Pd9 Ta1 V2 [No. 164] by BLYP (remark: doubtful: it includes the strain energy of another functional's geometry) → enthalpy of mixing ΔH<sub>mix</sub> from the Pm-3m end members VPd<sub>3</sub> and TaPd<sub>3</sub> -59.71 meV atom⁻¹